Calculated properties

When Cu on Zr's site in monoclinic ZrO2 (space group P21/c) (net spin 1 μB at charge 0 and 0 μB at charge -1) is calculated with DD-r²SCAN (remark: the spin is unsure; a lower electronic state was found; such values missed their lab check), the Eem for electron capture at q = 0 (vertical, if radiative) is 3.00 eV and the optical ionization energy (vertical) for electron detrapping from charge -1 is 5.81 eV.

When the reaction HBr(g) → Br(surface) + 1/2 H2(g) on Br-adsorbed Rh(100) (θ = 0.9 Br/nm², initially adsorbate-free surface) (1.15 nm² cell) is calculated with r²SCAN+rVV10 (remark: this method missed its lab check; its electronic state is in doubt), the mean reaction energy between zero coverage and this coverage is -2.29 eV.

We ran rev-vdW-DF2 on the band of the O-H stretch of weakly hydrogen-bonded OH bonded to Si (the higher in wavenumber of 2 such; 3 modes per cell) at the reacting site before the step O-H* + Hf(OMe)4 → O-Hf(OMe)3* + MeOH on α-cristobalite SiO2(101) with a single-silanol density of 4.9 nm⁻² (1.6 nm² cell) (remark: not checked against measurements) and found that its out-of-plane IR intensity per cell is 7.8 km/mol.

When the etch step Br2(g) → Br (on a further Ge and a further Ge) + Br (on a further H), with the surface's Ge-Ge and Ge-H parted, which frees HBr (the first reaction of Br2 near the Ge-Ge back bond of (*Ge)GeBr3; once the site has reacted with 2 HBr) on Ge(111) with one H on each top Ge atom (1.25 nm² cell) is calculated with r²SCAN+rVV10 (remark: not checked against measurements), the adsorption energy E_ads prior to reaction, with negative values for exothermic adsorption is -0.44 eV and the energy change from the separated reactants to the product is 0.09 eV.

We ran optB88-vdW on rev-vdW-DF2 geometries on an ordered monolayer of the amine C8H19N (R-NH2 → RNH2*, R = octyl) on bare Ta(110) (5.21 molecules per nm², 2 per cell) (remark: not checked against measurements; noisy by about 0.05 eV) and found that its work function of the bare surface is 4.99 eV.

We ran ωB97M-V//r²SCAN+rVV10 on the reaction H* + H* → H2(g) (recombinative desorption) at two bonded surface atoms (Ga-H and P-H) on otherwise bare GaAs(110) (1.35 nm² cell) (remark: r2SCAN+rVV10 missed its lab check on barriers; a higher saddle may lie on the way) and found that its Ea is 1.96 eV and its ΔE‡_rev (adsorbed products) is 1.52 eV.

When the band of the antisymmetric deformation of CH3 bonded to Si (6 modes per cell) at the reacting site after the step Si-H* + SiMe3(NMe2) → Si-SiMe3* + HNMe2 on H-passivated Si(100)-2×1 surface made up of H–Si–Si–H dimers (1.2 nm² cell) is calculated with r²SCAN+rVV10 (remark: not checked against measurements; the product may have lower forms), the out-of-plane IR intensity per cell is 8.5 km/mol.

When a Ge vacancy near the interface of pseudomorphic Si on Si0.75Ge0.25(001) (2.1 Å into the Si0.75Ge0.25 from interface 1, at a site bonded to 4 Si) is calculated with r²SCAN (remark: one site in one model; a nearby site is lower; a lower state of another sort isn't counted; the same calculation in HSE06 missed its lab check), the Hubbard U of the defect level, U_eff, with q = +1 as the middle charge state is 0.15 eV, the Hubbard U of the defect level, U_eff, with q = 0 as the middle charge state is 0.38 eV and the Hubbard U of the defect level, U_eff, with q = -1 as the middle charge state is 0.13 eV.

As measured, GaAs (F-43m) has a defect level below the conduction band of 0.83 eV (for O, deep donor) and a defect level below the conduction band of 0.82 eV (for O, donor, labelled EL2). When As-site O in zinc-blende GaAs (net spin 0 μB at charge +1 and 1 μB at charge 0) is calculated with HSE06 (remark: one charge is never the lowest (negative U)), the donor level (+/0) above Ev is 1.04 eV and the donor level (+/0) below Ec is 0.31 eV.

We ran DD-r²SCAN on the N-Mn pair (N(i)–Mn(Ga)) in α-GaN (in its lowest form at each charge) (remark: not checked against measurements) and found that its acceptor level (0/-) above Ev is 2.60 eV, its pressure derivative of the (0/-1) level position above the valence-band maximum is -4 meV/GPa and its shift per unit pressure of the (0/-1) trap depth measured from the conduction band edge, EC − ET is 42 meV/GPa.

When the vacancy-F pair (Va(In)–F(O)) in c-In2O3 (on the In site with 6 O neighbours at a mean 2.19 Å, net spin 1 μB at charge +1 and 0 μB at charge 0) is calculated with HSE06 (remark: one charge is never the lowest (negative U); a lower electronic state was found; the host also self-traps holes; such energies were too low in their lab check), the vertical luminescence energy for valence-band hole capture, initial defect charge 0 is 0.47 eV.

When the Li-B pair (Li(Al)–B(Al)) in wurtzite AlN (charge -1, spin 1/2, about C1 symmetry, nucleus: Al with 4 N at 1.86 to 1.96 Å, 1.96 Å from the atom with the most spin) is calculated with DD-PBE0 on HSE06 geometries, the quadrupole coupling constant CQ(²⁷Al) is 6.94 MHz and the net unpaired spin inside the atomic Voronoi polyhedron is 0.001 electrons.

When the reaction CH3CH2I* → CH2CH2I* + H* on Ru(0001) precovered with 2.9 CH2CHCH2 per nm² (1.02 nm² cell) is calculated with harmonic transition-state theory on r²SCAN+rVV10//rev-vdW-DF2 (remark: the same calculation in rev-vdW-DF2 missed its lab check on clean surfaces' barriers; any barrier to entering the layer is left out), the log10 of the reactive sticking coefficient at 300 °C, neglecting site blocking by the layer is -0.1.

We ran r²SCAN+rVV10 on initially bare ZrN(100) after substitution of 1.2 N per nm², each by 2 O (0.84 nm² cell) and found that its mean Bader charge of added O bonded to 5 Zr is -1.44 e and its average O–Zr bond length of added O bonded to 5 Zr is 2.324 Å.

We ran r²SCAN on an O atom (bonded to 1 In and 3 Zn; 2.81 Å from the defect) at an O vacancy holding one H (charge -1; as H on metal; the missing O was bonded to 3 In and 1 Zn; nearest metals In at 2.0 Å, In at 2.0 Å, Zn at 2.3 Å, In at 2.5 Å and In at 3.7 Å) in amorphous 5:1:3 indium-gallium-zinc oxide (remark: not checked against measurements; a learned potential made the glass; it may ionize in a larger cell; metals trap two of the electrons, and in HSE06 such forms are almost never as stable as charge +1; without the cell's charged background, about 0.2 eV higher per unit of positive charge; with the core hole its sign may differ) and found that its O 1s XPS binding energy shift (initial-state approximation) referenced to the mean of all O sites in the defect-free film is -0.29 eV and its initial-state O 1s core-level binding energy shift relative to the same atom in the defect-free structure is -0.04 eV.

When Al3Sc (L12, Cu3Au structure type), Σ5 (310)[001] symmetric tilt GB, Ag on Al site (substituting for Al 0.9 Å from the boundary plane, one solute atom per 1.06 nm²) is calculated with r²SCAN (remark: not checked against measurements), the energy change on moving the solute from a substitutional site in bulk Al3Sc to the segregation site is -0.55 eV.

When interstitial H next to interstitial H in 3C-SiC (space group F-43m) (3C polytype, charge 0, Cs symmetry) is calculated with HSE06 at r²SCAN's lattice, the length of the defect's H-C bond is 1.079 Å and the defect bond length d_H-Si (shortest) is 1.470 Å.

We ran LAK on r²SCAN geometries on an In atom (bonded to 6 O; 3.72 Å from the defect) at an O vacancy holding one H (charge +1; as H on metal; the missing O was bonded to 3 In and 1 Ga; nearest metals Ga at 2.0 Å, In at 2.1 Å, In at 2.2 Å, In at 2.4 Å and In at 3.6 Å) in amorphous oxide of In and Ga in the atomic ratio 3:1 (remark: such values missed their lab check, which had only other elements; a learned potential made the glass) and found that its ¹¹⁵In NQCC (C_Q) is 245 MHz.

We ran PBEsol on the band of the O-H stretch of hydrogen-bonded OH bonded to two Al (the lower in wavenumber of 2 such; 3 modes per cell) at the reacting site before the step O-SiMe3* + ZnEt2 → O-ZnEt* + SiMe3Et (earlier: SiMe3(NMe2) binds at O-H and loses NMe2 as HNMe2) on hydroxylated α-Al2O3(0001) surface with 15.3 bridging OH groups per nm² (1.4 nm² cell) and found that its average length of the bonds undergoing the stretching vibration is 0.988 Å.

When the dissociation of YCl2(NiPr2) into YCl(NiPr2) and Cl in the gas phase is calculated with PBE0-D3(BJ)//ωB97X-D3(BJ) (remark: not checked against measurements), the energy required to break the bond at T = 0 K is 5.40 eV.

We ran r²SCAN+rVV10 on a surface O atom (bonded to 2 Hf, and to Si of the adsorbate; level with the adsorbate-free surface's top heavy atom) beside intact adsorbed SiF4 on bare m-HfO2(-111) surface (coverage 0.76 per nm²) (remark: at best metastable, as a reacted form is lower) and found that its minimum O–Hf bond length is 2.10 Å, its d_max(O–Hf) is 2.24 Å and its r(O_surf–Si_ads) is 1.64 Å.

We ran HSE06 on r²SCAN geometries on an O atom (of a hydroxyl; neighbours Ga at 2.00 Å (which has 5 O), Zn at 2.04 Å (4 O), In at 2.35 Å (6 O); H at 0.974 Å; 0.97 Å from the defect) at interstitial H (charge +1; as a hydroxyl; nearest metals Ga at 2.4 Å, In at 2.5 Å, Zn at 2.6 Å, Zn at 2.7 Å and In at 3.2 Å) in amorphous 2:1:3 indium-gallium-zinc oxide (remark: such values missed their lab check; a learned potential made the glass; includes a lasting rearrangement of the glass) and found that its C_Q(¹⁷O) is -5.58 MHz and its EFG asymmetry parameter η is 0.27.

When Bi at the (530)[001] Σ17 symmetric tilt GB in bcc Mo (one solute atom per 0.87 nm²) is calculated with r²SCAN (remark: not checked against measurements), the free surface segregation energy E_seg (bulk Mo substitutional reference, most stable site on either fracture surface, exothermic negative) is -4.84 eV.

We ran rev-vdW-DF2 on r²SCAN+rVV10 geometries on the reaction Al-O + H2 → Al-H + H-O of one molecule with one Al-O bond in amorphous Al3O3N (at one 1.76 Å bond picked as typical, with the attacked Al bonded to 2 O and 2 N, and the leaving O to 3 Al at angles of 93° and 137° to the bond) (remark: the same calculation in r2SCAN+rVV10 missed its lab check on reaction energies; a learned potential made the glass; other bonds change too; the search is unsure in glasses with a metal; the attacked bond doesn't fully break) and found that its overall reaction energy from the free gas molecule and guest-free glass to the product (negative if downhill) is 2.14 eV.

We ran r²SCAN on an In atom (bonded to 6 O; 3.90 Å from the defect) at interstitial H (charge -1; as H on metal; nearest metals In at 1.7 Å, Ga at 2.7 Å, In at 2.8 Å, Ga at 2.8 Å and Ga at 3.4 Å) in amorphous oxide of In and Ga in the atomic ratio 1:1 (remark: not checked against measurements; a learned potential made the glass; usually not the lowest form at this charge; without the cell's charged background, about 0.2 eV higher per unit of positive charge; with the core hole its sign may differ) and found that its In 1s XPS binding energy shift (initial-state approximation) referenced to the mean of all In sites in the defect-free film is -0.05 eV and its initial-state In 1s core-level binding energy shift relative to the same atom in the defect-free structure is 0.00 eV.

We ran LAK on r²SCAN geometries on an O atom (bonded to 3 In and 1 Ga; to 3 In without the defect; 3.43 Å from the defect) at interstitial H (charge -1; as a hydroxyl; nearest metals Zn at 2.4 Å, Zn at 2.7 Å, In at 2.7 Å, In at 2.9 Å and In at 2.9 Å) in amorphous 3:1:1 indium-gallium-zinc oxide (remark: such values missed their lab check; a learned potential made the glass; metals trap two of the electrons, and in HSE06 such forms are almost never as stable as charge +1; includes a lasting rearrangement of the glass) and found that its C_Q(¹⁷O) is 2.62 MHz.

We ran r²SCAN on Al-site Cu in the core of the 30° Al-core Shockley partial in AlAs (space group F-43m) (Burgers vector 1/6⟨112⟩, line along ⟨110⟩, glide plane (111), core structure: glide set, with its core atoms paired along the line, one defect per 16.1 Å of line) and found that its nearest-neighbor distance of Cu at the dislocation core, charge state 0 is 2.31 Å, its Löwdin Q(Cu), core site, charge state 0 is 0.73 e, its lowest-energy site to core center distance (q = 0) is 0.6 Å and its excess Voronoi cell volume in the defect-free core at its preferred segregation site (charge state 0) is 1.9 %.

We ran DD-r²SCAN on Mo on In's site in zinc-blende InP (space group F-43m) (net spin 2 μB at charge +1 and 1 μB at charge 0) (remark: such values missed their lab check) and found that its FWHM at 0 K of the luminescence from electron capture by a centre of charge +1 is 0.11 eV and its emission FWHM at 0 K for hole capture in charge state 0 is 0.11 eV.

We ran HSE06 on interstitial O near the interface of Al2O3 on Al0.25Ga0.75N(0001) (5.4 Å into the Al0.25Ga0.75N from interface 2, the N face, (000-1), of Al0.25Ga0.75N against Al2O3, bonded to 2 Al + 2 Ga at charge +2, bonded to 2 Al + 1 N at charge 0) (remark: one site in one model; a metastable level; includes a wider rearrangement of the stack; the defect moves or rebonds away from this site; this method missed its lab check; includes rebonding) and found that its vertical transition level relative to the valence band maximum of Al0.25Ga0.75N, q = +2 → +1 is 2.52 eV, its relaxation energy after the vertical transition from charge +2 to +1 is 1.04 eV, its vertical transition level relative to the valence band maximum of Al0.25Ga0.75N, q = +1 → +2 is -0.01 eV, its relaxation energy after the vertical transition from charge +1 to +2 is 1.49 eV and its ΔQ (+2/+1) is 3.4 amu^½ Å.

We ran harmonic transition-state theory on RPBE//rev-vdW-DF2 on the reaction Ru(dmbd)(CO)3* → Ru(CH3C(CH2)C(CH2)CH2)(CO)3* + H* on Al-terminated RuAl(100) precovered with 16.1 H per nm² (1.61 nm² cell, dmbd: 2,3-dimethylbutadiene) (remark: may be too fast, as any rise to the separated fragments isn't counted) and found that its log10 of the rate constant of the forward reaction in s⁻¹ at 200 °C is 4.5, its log10 of the rate constant of the forward reaction in s⁻¹ at 300 °C is 5.9, its log10 of the rate constant of the forward reaction in s⁻¹ at 400 °C is 6.9 and its log10 of the reactive sticking coefficient at 300 °C, neglecting site blocking by the layer is -12.7.

When a regular Si-Si bond with added F near the interface of SiO2 on Si0.5Ge0.5(001) strained to Si (1.6 Å into the Si0.5Ge0.5 from interface 1) is calculated with HISS (remark: one site in one model; its depth differs with its charge; the same calculation in HSE06 missed its lab check), the E(+1/-1) − EV, with EV of Si0.5Ge0.5 is 0.62 eV.

We ran HSE06 on the N-B pair (N(B)–B(N)) in hexagonal BN (at the measured lattice, charge -1, spin 1/2, about C1 symmetry, nucleus: B with 3 N at 1.41 to 1.43 Å, 2.37 Å from the atom with the most spin) (remark: this charge is never the stable one; in a test radical the isotropic part was over 25% off the all-electron value) and found that its principal ¹¹B hyperfine coupling constant of smallest magnitude is -0.23 MHz, its intermediate-magnitude principal value of A(¹¹B) is 1.34 MHz, its ¹¹B principal hyperfine component Azz (largest in magnitude) is 6.72 MHz and its part of the ¹¹B hyperfine constant a_iso due to core-electron spin polarization is -3.85 MHz.